DFT results

Within r2SCAN meta-GGA, interstitial C in zinc-blende GaAs in F-43m (charge +1, C2v symmetry) is found to have a d(C–Ga) at the defect (64-atom host supercell, 1 k-point) of 1.889 angstrom and a total spin moment m_spin of 1 Bohr magnetons. Within LC-ωPBE + transition-state theory with a kT/h prefactor, a Si dangling bond (backed by three O) near the interface of SiO2 on Si(001) (model 3) (3.6 Å into the amorphous SiO2 from interface 2, total charge 0, reaction: Si• + H2S → Si-SH + H) (remark: one path at one site in one model; not checked against measurements) is found to have a log10 of the backward rate constant in s⁻¹, including ZPE correction, at 125 °C of 9.3 and a log10 of the backward rate constant in s⁻¹, including ZPE correction, at 400 °C of 11.0. The O_i–Se_Si pair in Si (minimum-energy configuration at every charge state) was studied in HSE06 hybrid DFT, where its change in defect formation energy at -1.5% volumetric strain under hydrostatic deformation, charge state +2, Fermi level at the VBM equals 157 meV, its change in defect formation energy at +1.5% volumetric strain under hydrostatic deformation, charge state +2, Fermi level at the VBM equals -154 meV, its formation energy relative to the unstrained crystal at -2% biaxial strain in the (001) plane, most stable orientation, defect charge +2, Fermi energy at the valence band edge equals 435 meV, its formation energy relative to the unstrained crystal at +2% biaxial strain in the (001) plane, most stable orientation, defect charge +2, Fermi energy at the valence band edge equals 61 meV, its change in defect formation energy at -1% strain under uniaxial stress along [110] for charge state +2, most favorable orientation, Fermi level at the VBM equals 156 meV and its change in defect formation energy at +1% strain under uniaxial stress along [110] for charge state +2, most favorable orientation, Fermi level at the VBM equals -36 meV. a regular O atom near the interface of SiO2 on Si0.5Ge0.5(001) strained to Si (0.5 Å into the amorphous SiO2 from interface 1, total charge +1, reaction: H in a bond of the channel → H on the interface's O) was studied in r2SCAN + harmonic transition-state theory (remark: one path at one site in one model; the reactants have a lower arrangement; only H's modes are counted; no tunnelling; not checked against measurements), where its kf,H/kf,D at 125 °C equals 2.1 and its kf,H/kf,D at 400 °C equals 1.7. Vacancy-assisted potassium migration in hexagonal Hf in P63/mmc (substitutional on the Hf site, paired with V_Hf) was studied in optB86b-vdW on r2SCAN geometries (remark: the same calculation in r2SCAN missed its lab check on differences between solutes), where its activation energy for diffusion including vacancy formation, thermal equilibrium vacancies equals 2.92 eV and its Q at fixed vacancy concentration equals 0.60 eV. The Sn_Ta defect in tetragonal N5Ta4 in I4/m (chemical-potential range limited by precipitation of the pure elements or by vacancies forming spontaneously, without other compounds as competing phases) was studied in RPBE on r2SCAN geometries (remark: not checked against measurements), where its solution energy of Sn under Ta-rich conditions, relative to bulk Sn equals 5.17 eV and its solution energy of Sn under N-rich conditions, relative to bulk Sn equals 3.41 eV. scission of surface-bound CC(O)CHC(O)O into surface-bound OC(O)CHCO and a carbon adatom on Pt(111) was studied in optB88-vdW//rev-vdW-DF2 (remark: not checked against measurements), where its ΔE_rxn (species adsorbed separately) equals -0.46 eV. the reactant complex of the gas-phase oxidative addition Mo(EtCp)2 + Si2H6 → Mo(EtCp)2(SiH3)2 (S = 1) was studied in ωB97X-D3(BJ), where its length of the Si-Si bond cleaved in the reaction equals 2.33 angstrom, its Mayer BO for the Si-Si bond that undergoes cleavage equals 0.94, its internuclear distance R(Mo–Si) for the shorter bond formed on going from reactants to products equals 4.32 angstrom, its Mayer bond order (MBO) of the shorter Mo–Si bond made in the reaction equals 0.00, its molybdenum–silicon distance of the longer bond formed during the reaction equals 4.38 angstrom and its Mayer bond order (MBO) of the longer Mo–Si bond made in the reaction equals 0.00. Within optB86b-vdW, a parallel bilayer of CdI2-type ZnBr2 on GaSe in AbbA AbC stacking (bottom-up stacking notation, uppercase anions, strained into a commensurate 1×1 cell) (remark: not checked against measurements) is found to have a potential step ΔV (upper minus lower vacuum) of 32.5 mV. Within r2SCAN+rVV10, a C atom (in C4H10NSi; bonded to 3 H and C; one of 2 alike) of reacted SiH3(NEt2) (split into C4H10NSi (on Rh) and 3 × H (on Rh)) on adsorbate-free Rh(111) (at a coverage of 1.01/nm²) (remark: other products may be lower) is found to have a d_C-H of 1.09 angstrom, an internuclear distance of the carbon-carbon bond of 1.52 angstrom and a Δz above the uppermost heavy atom of the adsorbate-free surface of 4.0 angstrom. Within r2SCAN meta-GGA, substitutional Sb on the Ta site in amorphous Ta75Si25 (averaged over sites) (remark: a learned potential made the glass) is found to have a Bader charge of Sb of -0.73 e, an atoms-in-molecules (AIM) volume of Sb of 21.4 Å^3, a magnetic moment of Sb of 0 Bohr magnetons and a first-neighbour distance of the Sb atom of 2.62 angstrom. Within LC-ωPBE-D3(BJ)/SMD//B3LYP-D4, the aqueous cleavage of the Zr-O bond of Zr(OH)3-OZr(OH)3 (a cluster model of ZrO2) by H3PO4 (1 further explicit water, etchant at 1 mol/L, a path on which the metal first binds the new group) (remark: this method missed its lab check; the change with temperature is unreliable; the metal has fewer neighbors than in many solids, so may react far more easily than its film; the metal may hold too few waters; ωB97M-V's barriers on metals are below measured ones; forms with a further bridge, which can be much lower, were left out) is found to have a log10 of the pseudo-first-order Eyring rate constant per bond in s⁻¹ at 80 °C and 1 mol/L etchant of 4.7 and a log10 of the pseudo-first-order Eyring rate constant per bond in s⁻¹ at 160 °C and 1 mol/L etchant of 5.8. The reaction ZrCl4 → ZrCl3* + Cl* (dissociative adsorption) on adsorbate-free α-quartz SiO2(0001) slab capped by siloxane linkages (slab area 1.44 nm² per cell) was studied in r2SCAN+rVV10 (remark: this method missed its lab check on barriers; may be largely strain), where its E_act (adsorbed reactants → TS) equals 3.89 eV, its saddle-point energy relative to the reactant asymptote equals 3.48 eV and its overall energy barrier (largest rise from any state to a subsequent one) equals 3.89 eV. the elementary step CH2CH* + * → CH2C* + H* on Ni2Al3(10-11) with Al termination was studied in harmonic transition-state theory on r2SCAN+rVV10//rev-vdW-DF2 (remark: the same calculation in rev-vdW-DF2 missed its lab check on barriers), where its log10 k_fwd (s⁻¹) at 200 °C equals 5.8, its log10 k_fwd (s⁻¹) at 300 °C equals 7.1, its log10 k_fwd (s⁻¹) at 400 °C equals 8.0 and its lg(k_rev/s⁻¹) at 300 °C, site-normalised, unit coverages equals 3.7. Within r2SCAN with a full core hole, an O atom (neighbours Ga at 1.81 Å (which has 4 O), Ga at 1.86 Å (5 O), In at 2.38 Å (6 O)) in amorphous InGaZnO_x (In/Ga/Zn molar ratio 1/4/1) (defect-free quenched configuration #8, spectral broadening 1 eV, measured ZnO peak used as the energy calibration standard) (remark: not checked against measurements; a learned potential made the glass) is found to have an O K-edge XANES peak cross-section (only peak) of 1.26 Mb. a V_N–O complex near the SiO2/GaN(1-100) interface (z = 0.5 Å into GaN, with z = 0 at interface 1) was studied in r2SCAN meta-GGA (remark: one site in one model; includes a wider rearrangement of the stack; not checked against measurements), where its energy gain on capture of a free O atom (positive if bound) without change of the charge state +1 equals 7.62 eV and its energy cost of removing the bound O as a free atom with EF at mid-gap of GaN equals 7.62 eV. Within HSE06 hybrid DFT, near-interface P_In in the pseudomorphic In0.5Ga0.5As/InP(001) heterostructure (1.0 Å deep in InP from interface 1, site coordinated by 2 As and 2 P) (remark: one site in one model; this method missed its lab check) is found to have an effective Hubbard correlation energy U of the defect at charge +1 of 0.16 eV and an effective Hubbard correlation energy U of the defect at charge 0 of 0.62 eV. An In atom (bonded to 5 O; to 6 O without the defect; 2.79 Å from the defect) at an O vacancy (charge 0; the missing O was bonded to 3 In; nearest metals In at 1.5 Å, In at 2.3 Å, In at 2.8 Å, In at 3.8 Å and In at 3.9 Å) in amorphous InGaZnO_x (In/Ga/Zn molar ratio 4/1/1) was studied in HSE06 on r2SCAN geometries (remark: such values missed their lab check, which had only other elements; a learned potential made the glass; includes a lasting rearrangement of the glass), where its ¹¹⁵In nuclear quadrupole coupling constant (C_Q) equals 274 MHz. Within TASK on r2SCAN+rVV10 geometries, 2H-WS2 (P63/mmc) with Os on 4.17% of the W sites (7.7×10²⁰ cm⁻³) (bulk layered crystal, periodic array of neutral dopants, at the undoped r2SCAN+rVV10 lattice, site symmetry mm2, no spin-orbit coupling) (remark: not checked against measurements) is found to have a doping-induced shift of the lowest sublevel of the split valence band edge of -0.119 eV, a spectral weight of the lowest sublevel of the split valence band edge of 79 %, an energy of the second-lowest VBM-derived level in the doped crystal relative to the undoped VBM of 0.245 eV and a spectral weight w of the second-lowest-lying state split from the VB edge of 17 %. Within r2SCAN ΔSCF on r2SCAN+rVV10 geometries, a surface Ti atom (bonded to 5 O, and to F of the adsorbate; 0.9 Å below the adsorbate-free surface's top heavy atom; one of 2 alike) beside reacted hexafluorobutadiene (rearranged) on pristine anatase TiO2(101) (at a coverage of 0.86/nm²) (remark: its lab check passed, but had no case like this; its calibration, in a metal, may not carry over; other products may be lower; less sure for a transition metal in a compound) is found to have a Ti 2p3/2 core ionization energy (relative to the vacuum level of the surface with no adsorbate, calibrated using one experimental peak) of 463.27 eV. a V_O defect in the vicinity of the interface between a-Al2O3 and the (11-20) surface of ZnO (0.5 Å deep in ZnO from interface 1, site coordinated by 1 Al and 3 Zn) was studied in HSE06 hybrid DFT (remark: one site in one model; this method missed its lab check), where its +2/0 trap level above the ZnO valence band edge equals 2.12 eV, its trap level (+2/0) below EC of ZnO equals 0.40 eV, its (+2/0) charge transition level above the VBM of amorphous Al2O3 equals 1.85 eV and its trap depth below the conduction band of amorphous Al2O3, +2/0 transition equals 3.59 eV. Within r2SCAN meta-GGA, an O atom (bonded to 1 Ga and 2 Zn; 1.56 Å from the defect) at interstitial H (charge -1; as a hydroxyl; nearest metals Zn at 2.3 Å, Zn at 2.4 Å, Ga at 2.6 Å, Zn at 2.6 Å and In at 3.0 Å) in amorphous In-Ga-Zn oxide (In:Ga:Zn = 1:3:6) (remark: such values missed their lab check; a learned potential made the glass; metals trap two of the electrons, and in HSE06 such forms are almost never as stable as charge +1; includes a lasting rearrangement of the glass) is found to have a C_Q (e²qQ/h) of ¹⁷O of 3.67 MHz and an asymmetry parameter of the nuclear quadrupole interaction of 0.83. the pre-reaction complex of the gas-phase protonolysis Hf(N(CH3)2)4 + H2O2 → Hf(N(CH3)2)3(OOH) + HN(CH3)2 (singlet state) was studied in ωB97X-D3(BJ), where its S − S(separated reactants) at 298 K and 1 bar equals -170.7 J/(mol K) and its Hirshfeld fragment charge (first reactant) equals -0.01 e. Within HSE06 ΔSCF on r2SCAN+rVV10 geometries, a surface O atom (bonded to H and Ta, and to Hf of the adsorbate; level with the adsorbate-free surface's top heavy atom) beside reacted Hf(NMe2)4 (turned into C8H26HfN4 (with H2 from the slab, on O)) on amorphous Ta2O5 with 4.7 OH per nm² (coverage 0.79 per nm²) (remark: its lab check passed, but had no case like this; one small patch, and a learned potential made the glass; the surface is metastable, as it has a lower form; other products may be lower) is found to have an O 1s core ionization energy (relative to the vacuum level of the surface with no adsorbate, calibrated using one experimental peak) of 537.01 eV and an O 1s relative binding energy (substrate line set to zero) of 1.69 eV.